compound & symmetry & case & functional & remark & interatomic distance of the most elongated W-S neighbor pair at 17.2% strain in tension [angstrom] & interatomic distance of the most elongated W-S neighbor pair at 17.5% strain in tension [angstrom] & interatomic distance of the most elongated W-S neighbor pair at 17.8% strain in tension [angstrom] & interatomic distance of the most elongated W-S neighbor pair at 18.1% strain in tension [angstrom] & interatomic distance of the most elongated W-S neighbor pair at 18.8% strain in tension [angstrom] & interatomic distance of the most elongated W-S neighbor pair at 19.4% strain in tension [angstrom] \\
\hline
tungsten disulphide & P6$_{3}$/mmc & 2H, tensile loading ∥ [2-1-10], uniaxial stress state & r2SCAN+rVV10 & the structure may change to another form before the highest stress & 2.505 & 2.505 & 2.509 & 2.511 & 2.515 & 2.518 \\